Simulation summary

At the HISS level, a germanium vacancy (V_Ge) near the interface of SiO2 with (001)-oriented Si0.5Ge0.5 biaxially strained to match silicon (distance into Si0.5Ge0.5 from interface 1: 2.1 Å, first coordination shell of 2 Ge and 2 Si) (remark: one site in one model; the defect moves or rebonds away from this site; the carrier is trapped on other atoms nearby; its rebonding leaves an atom further out short of a bond; the same calculation in HSE06 missed its lab check) shows a thermodynamic charge-state transition energy (-1/-2) from the valence band top of Si0.5Ge0.5 of 0.82 eV.